First-principles data

| Crystal | Case | Functional | Remark | Core-level F 1s binding energy (from the vacuum level of the adsorbate-free surface, calibrated to one measured line) [eV] |
|---|---|---|---|---|
| amorphous Al2O3 with 7.2 F per nm² | F atom (bonded to B, and to Al of the surface; one of 2 alike) of intact adsorbed BF3, coverage 0.90 per nm² | PBEsol ΔSCF on r²SCAN+rVV10 geometries | its lab check passed, but had no case like this; one small patch, and a learned potential made the glass; the surface is metastable, as it has a lower form; a bond of the surface opens | 693.40 |